{"formula": "La2PdAs2", "sg": "P63/mmc", "case": "+3% equibiaxial strain in (0001), other strain components zero", "xc": "hybrid DFT (HSE06)", "density of states within about 0.2 eV of the Fermi energy [states/eV per atom]": 0.072}
{"formula": "MnFe3N4", "sg": "P-43m", "xc": "DFT (r2SCAN)", "density of states within about 0.2 eV of the Fermi energy [states/eV per atom]": 0.598, "spin polarisation of the electronic states near the Fermi level [%]": -2.68, "largest single-site spin moment (m_max) [Bohr magnetons]": 2.891}
{"formula": "In6Te2S", "sg": "C2/m", "xc": "vdW-DF-C09", "density of states within about 0.2 eV of the Fermi energy [states/eV per atom]": 0.281}
{"formula": "V3Te2Se4", "sg": "Cm", "case": "ε_[010] = -2%, uniaxial", "xc": "r²SCAN+D3(BJ)", "density of states within about 0.2 eV of the Fermi energy [states/eV per atom]": 0.500, "ΔE vs. the undeformed cell [meV per atom]": 2.800, "applied uniaxial stress (σ > 0 for tension) [GPa]": -1.899}
{"formula": "Ti3IrN", "sg": "Pm-3m", "xc": "hybrid DFT (HSE06)", "density of states within about 0.2 eV of the Fermi energy [states/eV per atom]": 0.376}
{"formula": "RuPtCuAl6", "sg": "P4mm", "xc": "TASK", "density of states within about 0.2 eV of the Fermi energy [states/eV per atom]": 0.329}
{"formula": "CrHfTaC3", "sg": "Imm2", "xc": "DFT (r2SCAN)", "density of states within about 0.2 eV of the Fermi energy [states/eV per atom]": 0.253, "spin polarisation of the electronic states near the Fermi level [%]": 41.35, "largest single-site spin moment (m_max) [Bohr magnetons]": 2.593}
{"formula": "BaLa2N2", "sg": "I4/mmm", "case": "on the lattice of BaY2N2", "xc": "DFT (PBEsol)", "density of states within about 0.2 eV of the Fermi energy [states/eV per atom]": 0.555}
{"formula": "MnCrP2", "sg": "P63/mmc", "case": "at the lattice parameters of MnWP2", "xc": "hybrid DFT (HSE06)", "density of states within about 0.2 eV of the Fermi energy [states/eV per atom]": 0.293, "spin polarisation of the electronic states near the Fermi level [%]": 95.33, "largest single-site spin moment (m_max) [Bohr magnetons]": 4.156}
{"formula": "ZrTa2C3", "sg": "I4/mmm", "case": "+2.4% uniaxial strain along [100]", "xc": "DFT (LDA)", "density of states within about 0.2 eV of the Fermi energy [states/eV per atom]": 0.311}
{"formula": "Pt4GeTe5", "sg": "R-3m", "case": "+2.4% (11-20) biaxial strain", "xc": "DFT (r2SCAN)", "density of states within about 0.2 eV of the Fermi energy [states/eV per atom]": 0.475, "ΔE vs. the undeformed cell [meV per atom]": 12.37, "mean in-plane normal stress in the tension-positive convention [GPa]": 3.568}
{"formula": "Co3Ni7", "sg": "Amm2", "case": "ε_[100] = +2%, uniaxial", "xc": "DFT (PBEsol)", "density of states within about 0.2 eV of the Fermi energy [states/eV per atom]": 1.284, "spin polarisation of the electronic states near the Fermi level [%]": -75.90, "largest single-site spin moment (m_max) [Bohr magnetons]": 1.700, "ΔE vs. the undeformed cell [meV per atom]": 2.371, "applied uniaxial stress (σ > 0 for tension) [GPa]": 3.887}
{"formula": "La2Sc4As2S", "sg": "Cm", "case": "-2.4% equibiaxial strain in (001), other strain components zero", "xc": "DFT (r2SCAN)", "remark": "doubtful: the average over energy may be far from the value at the Fermi level itself, and can even change the other way", "density of states within about 0.2 eV of the Fermi energy [states/eV per atom]": 0.811}
{"formula": "MoCoNi2Si5", "sg": "Imm2", "case": "+2% (100) biaxial strain", "xc": "WC", "density of states within about 0.2 eV of the Fermi energy [states/eV per atom]": 0.575}
{"formula": "SrLaPt2P2", "sg": "P-3m1", "case": "-2% (0001) biaxial strain", "xc": "HSEsol", "density of states within about 0.2 eV of the Fermi energy [states/eV per atom]": 0.186}
{"formula": "SrMgHg2In2", "sg": "P-3m1", "case": "at the lattice parameters of SrMgAg2In2", "xc": "MS1", "density of states within about 0.2 eV of the Fermi energy [states/eV per atom]": 0.333}